wurtzite-type AlN with gallium substituted on 16.7% and yttrium on 16.7% of the cation sites, stress-free, one quasi-random Al32Ga8Y8N48 cell / DFT-r2SCAN (remark: the same calculation in r2SCAN+rVV10 missed its lab check) / ε$_∞$ perpendicular to c 4.91 / extraordinary component of the high-frequency dielectric tensor, E ∥ c 5.01
wurtzite AlN:Mg,Hf (12.5 cation% Mg, 12.5 cation% Hf, substituted only in every second basal plane), stress-free, Al36Mg6Hf6N48 cell / DFT (LDA) (remark: the same calculation in r2SCAN+rVV10 missed its lab check) / ε$_∞$ perpendicular to c 5.03 / extraordinary component of the high-frequency dielectric tensor, E ∥ c 5.22
wurtzite GaN with 50% In on the cation sublattice, stress-free, one quasi-random Ga24In24N48 cell / DFT-PBEsol (remark: the same calculation in r2SCAN+rVV10 missed its lab check; the gap is narrow, which makes responses unsure) / ε$_∞$ perpendicular to c 7.72 / extraordinary component of the high-frequency dielectric tensor, E ∥ c 7.93
wurtzite-type GaN with calcium substituted on 8.33% and tin on 8.33% of the cation sites, stress-free, one quasi-random Ga40Ca4Sn4N48 cell / r2SCAN+rVV10 (remark: this method missed its lab check) / ε$_∞$ perpendicular to c 5.71 / extraordinary component of the high-frequency dielectric tensor, E ∥ c 5.87
wurtzite AlN with Gd on 16.7% of the cation sites, (0001) film at -2% biaxial strain, one quasi-random Al40Gd8N48 cell / r2SCAN+rVV10 (remark: this method missed its lab check) / ε$_∞$ perpendicular to c 4.84 / extraordinary component of the high-frequency dielectric tensor, E ∥ c 4.99
wurtzite Al0.67Sc0.33N with Y on 8.33% of the cation sites, (0001) film at +2% biaxial strain, one quasi-random Al28Sc16Y4N48 cell / DFT-PBEsol (remark: the same calculation in r2SCAN+rVV10 missed its lab check) / ε$_∞$ perpendicular to c 5.74 / extraordinary component of the high-frequency dielectric tensor, E ∥ c 6.09
wurtzite-type AlN with calcium substituted on 4.17% and tin on 4.17% of the cation sites, stress-free, one quasi-random Al44Ca2Sn2N48 cell / DFT-r2SCAN (remark: the same calculation in r2SCAN+rVV10 missed its lab check) / ε$_∞$ perpendicular to c 4.35 / extraordinary component of the high-frequency dielectric tensor, E ∥ c 4.54
wurtzite AlN with Mg on 8.33% of the cation sites and Ta on 4.17% of the cation sites, stress-free, one quasi-random Al42Mg4Ta2N48 cell / r2SCAN+rVV10 (remark: this method missed its lab check) / ε$_∞$ perpendicular to c 4.38 / extraordinary component of the high-frequency dielectric tensor, E ∥ c 4.60